Calculated properties

Calculations on As substituting for Se (site 2 of 5) in Mo4Se5Te3 [P3m1] (1 in 15) with PET-MAD-S 1.6+D3(BJ) (machine-learned potential) yield a substitution energy of 0.9 eV.

Calculations on I substituting for Te (site 1 of 2) in Pt3Se4Te2 [P3m1] (1 in 8) with GGA-PBE (remark: doubtful: it includes the strain energy of another functional's geometry) yield a substitution energy of 0.9 eV.

With r²SCAN+rVV10, we obtain for a cobalt atom occupying an iron lattice site (Co(Fe)) in R-phase BiFeO3 (1 in 6) (remark: doubtful: it includes the strain energy of another functional's geometry) a substitution energy of 1.5 eV.

With LDA, we obtain for a bromine atom occupying a chlorine lattice site (Br(Cl)) in SiPCl [P1] (1 in 10) a substitution energy of 0.3 eV.

With GGA-PBE, we obtain for Ta substituting for Mo in double perovskite Ba2FeMoO6 [Fm-3m] (1 in 4) a substitution energy of -3.0 eV.

With GGA-PBE, we obtain for B substituting for C (site 2 of 2) in 4H-SiC [P63mc] (under -1% of biaxial strain in the (0001) plane, 1 in 16) a substitution energy of 2.1 eV.

Calculations on a cadmium atom occupying a gallium lattice site (Cd(Ga)) in ordered CuIn0.5Ga0.5Se2 [I-4] (1 in 4) with PBE+D3(BJ) (remark: doubtful: it includes the strain energy of another functional's geometry) yield a substitution energy of 0.6 eV.

Calculations on Al substituting for Mg in MgZn2O3 [P-3m1] (under +3% of biaxial strain in the (0001) plane ({111} on the underlying cubic axes), 1 in 4) with MACE-MPA-0 (machine-learned potential) yield a substitution energy of 0.6 eV.

With PBEsol+D3(BJ), we obtain for a cadmium atom occupying an aluminum lattice site (Cd(Al)) in 3R-CuAlO2 (1 in 7) (remark: doubtful: it includes the strain energy of another functional's geometry) a substitution energy of 6.5 eV.

With GGA-PBE, we obtain for a sodium atom occupying a silver lattice site (Na(Ag)) in chalcopyrite AgGaS2 (1 in 8) (remark: doubtful: it includes the strain energy of another functional's geometry) a substitution energy of -1.6 eV.

Calculations on a silver atom occupying a cadmium lattice site (Ag(Cd)) in ordered Cd0.25Mg0.75O [Amm2] (1 in 4) with vdW-DF-C09 (remark: doubtful: it includes the strain energy of another functional's geometry) yield a substitution energy of 3.0 eV.

Calculations on a phosphorus atom occupying a tellurium lattice site (P(Te)) (site 3 of 3) in a sheet of ordered Sb2Se1.5Te1.5 (1 in 6) with TPSS (remark: doubtful: it includes the strain energy of another functional's geometry) yield a substitution energy of 1.2 eV.

With r²SCAN+rVV10, we obtain for a sulfur atom occupying a selenium lattice site (S(Se)) (site 1 of 2) in 3R-InSe (1 in 14) a substitution energy of -0.2 eV.

Calculations on a tellurium atom occupying a sulfur lattice site (Te(S)) (next to 6 Cd) in ordered Mg0.25Cd0.75S [P2_1/m] (1 in 16) with GGA-PBEsol yield a substitution energy of 1.2 eV.

Calculations on a thallium atom occupying a lead lattice site (Tl(Pb)) in ordered PbZr0.5Ti0.5O3 [Pmm2] (1 in 8) with GGA-PBEsol yield a substitution energy of 1.9 eV.

With r²SCAN+SOC, we obtain for a nitrogen atom occupying a carbon lattice site (N(C)) in TaNbC [C2/m] (under +1.5% of biaxial strain in the (11-20) plane, 1 in 8) (remark: doubtful: it includes the strain energy of another functional's geometry) a substitution energy of -0.9 eV.

With GGA-PBE, we obtain for a silicon atom occupying a phosphorus lattice site (Si(P)) (next to 1 B) in GaB2P3 [P3m1] (1 in 12) (remark: doubtful: it includes the strain energy of another functional's geometry) a substitution energy of 1.1 eV.

With GGA-PBEsol, we obtain for a tin atom occupying an indium lattice site (Sn(In)) (site 2 of 2) in ordered In0.75Ga0.25P [Amm2] (1 in 12) (remark: doubtful) a substitution energy of 0.9 eV.

Calculations on a cadmium atom occupying a silver lattice site (Cd(Ag)) in NaCl-type AgCl (1 in 16) with PBEsol+D3(BJ) (remark: doubtful: it includes the strain energy of another functional's geometry) yield a substitution energy of 0.1 eV.

Calculations on a boron atom occupying a germanium lattice site (B(Ge)) in alpha-cristobalite GeO2 [P4_12_12] (1 in 8) with PET-OMat-S+D3(BJ) (machine-learned potential) yield a substitution energy of 0.5 eV.

Calculations on Ti substituting for Sn in Ba2ZrSnO6 [Fm-3m] (1 in 4) with MACE-MPA-0+D3(BJ) (machine-learned potential) yield a substitution energy of -3.9 eV.

With revTPSS, we obtain for a lead atom occupying a sodium lattice site (Pb(Na)) in ordered Na0.5Li0.5BaH3 [Fm-3m] (1 in 4) (remark: doubtful: it includes the strain energy of another functional's geometry) a substitution energy of 4.1 eV.

With SevenNet-0 (machine-learned potential), we obtain for a cobalt atom occupying a palladium lattice site (Co(Pd)) (site 1 of 2) in Pd3Li3Al2 [Pmm2] (1 in 12) a substitution energy of 1.3 eV.

With optB88-vdW, we obtain for an indium atom occupying a silicon lattice site (In(Si)) (site 1 of 2) in PtPdSi2 [P2_1/m] (under -3% of biaxial strain in the (010) plane (on the ordered crystal's own axes), 1 in 16) (remark: doubtful: it includes the strain energy of another functional's geometry) a substitution energy of 0.5 eV.

Calculations on a cadmium atom occupying a thallium lattice site (Cd(Tl)) in CsTlClBr [P4mm] (1 in 8) with GGA-PBE (remark: doubtful) yield a substitution energy of 1.4 eV.

With GGA-PBEsol, we obtain for Hg substituting for In in Cu2InAlO4 [R-3m] (1 in 4) a substitution energy of 4.0 eV.

With GGA-PBE, we obtain for a tantalum atom occupying a molybdenum lattice site (Ta(Mo)) (site 3 of 3) in W2Mo5 [C2/m] (1 in 20) a substitution energy of -0.5 eV.

Calculations on a carbon atom occupying a nitrogen lattice site (C(N)) (site 6 of 6) in ordered Ga0.5Al0.5N [P3m1] (1 in 24) with PET-OMat-S (machine-learned potential) yield a substitution energy of 3.6 eV.

Calculations on a chlorine atom occupying a sulfur lattice site (Cl(S)) (site 2 of 2) in Zn3SSeTe [P3m1] (1 in 6) with GGA-PBEsol (remark: doubtful) yield a substitution energy of 1.1 eV.

Calculations on an iodine atom occupying a selenium lattice site (I(Se)) in ordered WS1.5Se0.5 [P3m1] (1 in 4) with GGA-PBE (remark: doubtful: it includes the strain energy of another functional's geometry) yield a substitution energy of 2.2 eV.

Calculations on a tin atom occupying an antimony lattice site (Sn(Sb)) in ordered NaMnAs0.5Sb0.5 [P4mm] (1 in 4) with LDA (remark: not the ground state; doubtful: it includes the strain energy of another functional's geometry) yield a substitution energy of 0.6 eV.

Calculations on an arsenic atom occupying a tin lattice site (As(Sn)) in zinc-blende Sn0.5Si0.5 (1 in 16) with GGA-PBEsol yield a substitution energy of 0.6 eV.